Computed values

r²SCAN+rVV10 predicts that an unsupported (101) nanosheet comprising 6 cationic layers of t-HfO2 (P42/nmc) (3.6 × 3.6 × 5.2 Å cell setting, bare surfaces, 2 Hf replaced by Nd in the 2nd cation layer and 1 O removed from the slab per 45 Å² cell) (remark: not checked against measurements; the doped film is only metastable) has a mean effective coordination number of Nd of 7.7, a mean bond length of Nd of 2.391 Å, a mean Bader charge of Nd of 2.17 e, a shortest distance from Nd to Nd of 3.57 Å, a shortest distance from Nd to O vacancy of 4.00 Å and a mean change in the bond vectors far from the dopants of 0.05 Å.